* Al₃In [I4/mmm, No. 139]: DFT (LDA) density of electronic states g(E) within roughly 0.4 eV on either side of the Fermi level 0.416 states/eV per atom, alloy formation energy referenced to the I4/mmm phases of indium and aluminum 141.1 meV per atom
* NiSiAs [F-43m]: DFT (PBE) density of electronic states g(E) within roughly 0.4 eV on either side of the Fermi level 0.538 states/eV per atom
* TaHf5CN5 [P3m1], W substituting for Ta, 1 in 4: DFT (PBE) (remark: doubtful: the cells may differ in a second way, such as a distortion that only some of them made, so their differences needn't come from the stated change) density of electronic states g(E) within roughly 0.4 eV on either side of the Fermi level 0.240 states/eV per atom
* CuIn₅Se₈ [F4̄3m, No. 216]: r2SCAN+D3(BJ)-ATM (remark: doubtful: the average over energy may be far from the value at the Fermi level itself, and can even change the other way) density of electronic states g(E) within roughly 0.4 eV on either side of the Fermi level 0.270 states/eV per atom
* BaTa₃O₆ [Cm, No. 8], neutral tantalum vacancy, supercell size: 30 atoms: DFT (r2SCAN) density of electronic states g(E) within roughly 0.4 eV on either side of the Fermi level 0.297 states/eV per atom
* Ag (silver) [Fm3̄m, No. 225], gold on a lattice site, 12.5% Au-doped: DFT (PBE) (remark: doubtful: the k-mesh, or the interpolation on it, may be too coarse) density of electronic states g(E) within roughly 0.4 eV on either side of the Fermi level 0.296 states/eV per atom
* Na₅NiSO₂ [P4/mmm, No. 123]: r2SCAN+rVV10 (remark: doubtful) density of electronic states g(E) within roughly 0.4 eV on either side of the Fermi level 0.312 states/eV per atom, spin polarisation in the vicinity of the Fermi level -99.97 %
* Hf₄Ti₃IrSi₈ [Pm, No. 6], neutral silicon vacancy (site 6 of 8), supercell size: 32 atoms: DFT (r2SCAN) density of electronic states g(E) within roughly 0.4 eV on either side of the Fermi level 0.413 states/eV per atom
* SnSi₃C₂Ge₂ [P3m1, No. 156], indium at the tin position, substitution level 1/4: DFT (PBEsol) (remark: doubtful) density of electronic states g(E) within roughly 0.4 eV on either side of the Fermi level 0.113 states/eV per atom
* GaAlNAs [P3m1, No. 156], neutral gallium-on-nitrogen antisite defect, supercell size: 36 atoms: PBE+D3(BJ) density of electronic states g(E) within roughly 0.4 eV on either side of the Fermi level 0.202 states/eV per atom
* Hf₄Zr₂C₃N₃ [Cm, No. 8], neutral nitrogen vacancy (site 3 of 3), supercell size: 24 atoms: DFT (r2SCAN) density of electronic states g(E) within roughly 0.4 eV on either side of the Fermi level 0.226 states/eV per atom
* LuFeGaO₄ [R3m, No. 160]: DFT (PBE) (remark: doubtful) density of electronic states g(E) within roughly 0.4 eV on either side of the Fermi level 0.428 states/eV per atom, spin polarisation in the vicinity of the Fermi level -96.00 %
* WMoN2 [P3m1], S substituting for N (site 3 of 4), under -1.6% of biaxial strain in the (0001) plane, 25% S: r2SCAN+rVV10 density of electronic states g(E) within roughly 0.4 eV on either side of the Fermi level 0.497 states/eV per atom
* Na₂Zn₂AsSb [P4mm, No. 99], neutral zinc-on-sodium antisite defect (9-fold site), supercell size: 24 atoms: DFT (PBE) density of electronic states g(E) within roughly 0.4 eV on either side of the Fermi level 0.167 states/eV per atom
* O1-cobalt dioxide: rev-vdW-DF2 density of electronic states g(E) within roughly 0.4 eV on either side of the Fermi level 0.899 states/eV per atom, spin polarisation in the vicinity of the Fermi level -34.60 %, largest atomic spin magnetic moment 0.497 Bohr magnetons
* TiWAlSn3 [Cc]: revTPSS density of electronic states g(E) within roughly 0.4 eV on either side of the Fermi level 0.565 states/eV per atom
* C15 CaPd₂ [Fd3̄m, No. 227]: DFT (PBE) density of electronic states g(E) within roughly 0.4 eV on either side of the Fermi level 0.516 states/eV per atom
* Hf₂Zr₂N₃ [R3m, No. 160], niobium at the hafnium position (6-fold site), substitution level 1/8: vdW-DF-cx (remark: doubtful: the average over energy may be far from the value at the Fermi level itself, and can even change the other way) density of electronic states g(E) within roughly 0.4 eV on either side of the Fermi level 0.412 states/eV per atom
* Ti₄AlSi₃ [Pm, No. 6], gallium at the silicon position (site 2 of 3), 8.33% Ga-doped: DFT (r2SCAN) density of electronic states g(E) within roughly 0.4 eV on either side of the Fermi level 0.509 states/eV per atom
* PdCoSi₄ [P4/mmm, No. 123], copper at the cobalt position, 12.5% Cu-doped: DFT (PBE) density of electronic states g(E) within roughly 0.4 eV on either side of the Fermi level 0.251 states/eV per atom
* thiospinel iron chromium sulfide, neutral sulfur self-interstitial, supercell size: 28 atoms: DFT (r2SCAN) density of electronic states g(E) within roughly 0.4 eV on either side of the Fermi level 0.249 states/eV per atom, spin polarisation in the vicinity of the Fermi level 95.93 %, total spin magnetic moment of the cell 8 Bohr magnetons, largest atomic spin magnetic moment 3.261 Bohr magnetons
* TaNbC₂ [P4/mmm, No. 123], hafnium at the niobium position, substitution level 1/8: DFT (PBEsol) density of electronic states g(E) within roughly 0.4 eV on either side of the Fermi level 0.325 states/eV per atom
* IrNiGe₂ [Pmn2₁, No. 31]: DFT (PBEsol) density of electronic states g(E) within roughly 0.4 eV on either side of the Fermi level 0.257 states/eV per atom
* Fe3Al [Fm-3m], Sn substituting for Al, 1 in 8: DFT (PBEsol) density of electronic states g(E) within roughly 0.4 eV on either side of the Fermi level 0.952 states/eV per atom, spin polarisation in the vicinity of the Fermi level -26.78 %, total spin magnetic moment of the cell 46.12 Bohr magnetons, largest atomic spin magnetic moment 2.382 Bohr magnetons